DFT results

Cu2ZrS3 (C2/m) / r²SCAN / electron band mass 0.82 mₑ
InAl2As3 (Pmn21) / GGA-PBEsol / electron band mass 0.07 mₑ
InGa4Sb2P3 (Cm) / r2SCAN+D3(BJ)-ATM (remark: doubtful) / electron band mass 0.09 mₑ
Rb2ZrClI5 (I4mm) / mBEEF (remark: doubtful) / electron band mass 1.56 mₑ
Hf2Pt2GeSn (R3m) / r2SCAN+D3(BJ)-ATM / electron band mass 0.86 mₑ
BaSn3Te4 (Pm-3m) / GGA-PBEsol (remark: doubtful: the gap is so narrow that the bands may be inverted) / electron band mass 0.10 mₑ
Cu2HgGeS3Te (Cm) / r²SCAN (remark: doubtful: the gap is so narrow that the bands may be inverted) / electron band mass 0.07 mₑ
Rb2CaMgAs2 (P-4m2) / LDA / electron band mass 0.15 mₑ